Crystal	Symmetry	System	Functional	Result
Ca2 Cu1 Pd3 Sb4	P-4m2	Mössbauer hyperfine parameters of 121Sb	r²SCAN	mean isomer shift against InSb 0.31 mm/s
As2 Fe1 Hf3 Sc3	P-62m	-	r²SCAN	electrons per atom (filled shells, As 4s) 1.6; band centre from the Fermi level (filled shells, As 4s) -11.57 eV; electrons per atom (filled shells, As 4p) 4.0; band centre from the Fermi level (filled shells, As 4p) -3.61 eV
SrZr3N4	R-3m	-	r²SCAN	interband ε2 (0.5 eV) 6.6; interband ε2 (0.75 eV) 9.4; interband ε2 (1 eV) 30; interband ε2 (1.25 eV) 12; interband ε2 (1.5 eV) 5.7; interband ε2 (2 eV) 1.2
Co1 F6 Mo1	R-3	-	r2SCAN+U	mean electron mass 7.90 electron masses
B6 Ga1 O12 P1 Zn3	R3m	-	r2SCAN shifted to the HSE06 gap	refractive index at 589 nm (across c) 1.86; refractive index at 589 nm (along c) 1.89
Cu1 Rh4 Sn3 Sr2	P-4m2	-	r²SCAN	nearest neighbours (Rh–Cu) 2.60 Å; nearest neighbours (Rh–Sn) 2.60 Å; nearest neighbours (Sr–Rh) 3.38 Å
KNb3O8	Cmcm	-	r²SCAN	distance to the next valence band 0.00 eV
Cs1 Cu1 P1 S4	I4/mcm	-	r2SCAN+rVV10	mean electron mass 3.40 electron masses
HfTiN2	R-3m	-	r²SCAN	shear modulus 178 GPa; Young's modulus 439 GPa; Poisson ratio 0.23; density 9.95 g/cm³; hydrostatic bulk modulus 274 GPa; universal anisotropy index 0.19
Cl6 Mg1 Pb2	P4₂/mnm	-	r2SCAN+rVV10	energy of formation -1.6 eV per atom
KTlReF6	P-31c	-	HSE	calculated band gap 3.6 eV
NiPNO5	Pmn21	-	r2SCAN+U+rVV10	gap slope with pressure 49.9 meV/GPa; calculated gap slope with log volume -1.11 eV; calculated least direct gap slope with log volume -1.44 eV; log moment slope with log volume 0.02; hydrostatic bulk modulus 22.2 GPa
Mo1 O6 Sc1 Zr1	P4₂nm	-	r2SCAN+U	volume 12 Å³ per atom
Br6 K1 Li1 Zn2	C2/c	-	r2SCAN+rVV10	mean electron mass 0.44 electron masses
Ca1 Na5 P4 Ta1	Cc	-	r²SCAN	mean Bader charge (Na) 0.82 e; mean Bader charge (Ca) 1.44 e; mean Bader charge (Ta) 1.49 e; mean Bader charge (P) -1.76 e
Al1 Cu1 Ni14	Amm2	-	r²SCAN	nearest neighbours (Ni–Al) 2.46 Å; nearest neighbours (Ni–Cu) 2.46 Å; nearest neighbours (Ni–Ni) 2.46 Å